[DFT (r2SCAN)] BaSnV₂O₈ (C2/m): electron effective mass = 3.10 m_e
[r2SCAN+rVV10] RbOsOCl4 (C2/m): electrons per atom (filled shells, Rb 4p) = 6.0, band centre from the valence band top (filled shells, Rb 4p) = -9.77 eV, electrons per atom (filled shells, Os 5d) = 5.6, band centre from the valence band top (filled shells, Os 5d) = -4.18 eV, electrons per atom (filled shells, O 2p) = 4.7, band centre from the valence band top (filled shells, O 2p) = -4.59 eV
[r2SCAN+U+rVV10] FrVBr₃ (P6₃/mmc): electron effective mass = 4.30 m_e
[DFT (r2SCAN)] ScFe₃Si₂ (P6/mmm): largest spin moment within a sphere = 2.21 μB
[r2SCAN+U] CrTa₃(PO₄)₆ (R3): electron effective mass = 5.40 m_e
[DFT (r2SCAN)] La₅Al₂As (I4/mcm) (remark: metallic, and in good metals electrons carry most of the heat): bulk over shear modulus = 1.97, longitudinal sound speed = 3.76 km/s, transverse sound speed = 2.07 km/s, mean sound speed = 2.31 km/s, Debye temperature = 222 K, minimum lattice thermal conductivity = 0.46 W/(m K)
[DFT (r2SCAN)] ZrAgSn (P6₃mc): nearest neighbours (Ag–Sn) = 2.72 Å, nearest neighbours (Zr–Ag) = 3.07 Å
[r2SCAN+U] K₄NaCe₃O₈ (R3̄m): plasma frequency = 0.26 eV, rms Fermi velocity = 0.25 ×10⁵ m/s, resistivity times mean free path = 200 ×10⁻¹⁶ Ω m², lowest plasma frequency = 0.06 eV, highest plasma frequency = 0.31 eV, resistivity times mean free path along best axis = 137 ×10⁻¹⁶ Ω m²
[DFT (r2SCAN)] SrZn₂InGe (I4mm): electrons per atom (filled shells, Ge 4s) = 1.6, band centre from the Fermi level (filled shells, Ge 4s) = -8.82 eV, electrons per atom (filled shells, Ge 4p) = 3.9, band centre from the Fermi level (filled shells, Ge 4p) = -2.89 eV
[DFT (r2SCAN)] SrAl₄Sb₂O₁₂ (I4/m): bulk over shear modulus = 2.88, longitudinal sound speed = 6.83 km/s, transverse sound speed = 3.33 km/s, mean sound speed = 3.74 km/s, Debye temperature = 499 K, minimum lattice thermal conductivity = 1.5 W/(m K)
[DFT (r2SCAN)] Sc₄PdAg (F4̄3m): interband ε2 (0.5 eV) = 65, interband ε2 (0.75 eV) = 29, interband ε2 (1 eV) = 33, interband ε2 (1.25 eV) = 25, interband ε2 (1.5 eV) = 24, interband ε2 (2 eV) = 23
[DFT (r2SCAN)] Sc₈NSe₄S₃ (R3̄m): electrons per atom (filled shells, S 3p) = 4.7, band centre from the Fermi level (filled shells, S 3p) = -5.81 eV
[DFT (r2SCAN)] Y₄ZnGa₃ (Pmm2): volume = 23.9 Å³/atom
[r2SCAN+rVV10] C₁₄H₂₀N₂O₂S (P1̄): field gradient Vzz (S) = 1.37 ×10²¹ V/m², field gradient's asymmetry (S) = 0.50, quadrupole coupling size (S) = 2.30 MHz, highest NQR line (S) = 1.20 MHz
[DFT (r2SCAN)] La₂Al₄O₉ (Pbam): field gradient Vzz (La) = -35.5 ×10²¹ V/m², field gradient's asymmetry (La) = 0.13, quadrupole coupling size (La) = 177 MHz, highest NQR line (La) = 37.8 MHz
[r2SCAN+rVV10] Cs₂Rb₂BeSb₂ (R3̄m): hole mass (in the ab plane) = 2.1 m_e, hole mass (along c) = 1.4 m_e
[DFT (r2SCAN)] Zr4NiGa3 (Pmm2): bulk modulus = 127 GPa
[hybrid DFT (HSE06)] TbHoZn₂As₂O₂ (P4mm) (remark: 4f levels left out): calculated band gap = 1.75 eV
[r2SCAN+rVV10] HfSnS4 (P2/m): electron mass (normal to the bc plane) = 0.22 m_e, electron mass (along b) = 0.45 m_e, electron mass (along c) = 1.5 m_e
[r2SCAN+rVV10] CuTa2Se6 (C2/m): resistivity times mean free path along worst axis = 101 ×10⁻¹⁶ Ω m²
[DFT (r2SCAN)] LaPd₂In₂ (I4/mmm): permittivity at 633 nm (ε1) = -7.1, permittivity at 633 nm (ε2) = 10
[DFT (r2SCAN)] alpha-ThSi2-type LaSi₂: elastic constant (C11) = 122 GPa, elastic constant (C12) = 43.4 GPa, elastic constant (C13) = 64.7 GPa, elastic constant (C33) = 162 GPa, elastic constant (C44) = 45.0 GPa, elastic constant (C66) = 44.1 GPa
[DFT (r2SCAN)] Mg₂AgSn (P4/mmm): wavelength (dip in reflectance) = 630 nm, reflectance (dip in reflectance) = 77 %
[DFT (r2SCAN)] CoNi₅Ga₂ (Pbam): electrons per atom (filled shells, Co 3d) = 7.7, band centre from the Fermi level (filled shells, Co 3d) = -2.82 eV, electrons per atom (filled shells, Ni 3d) = 8.8, band centre from the Fermi level (filled shells, Ni 3d) = -1.97 eV, electrons per atom (filled shells, Ga 4s) = 1.3, band centre from the Fermi level (filled shells, Ga 4s) = -7.49 eV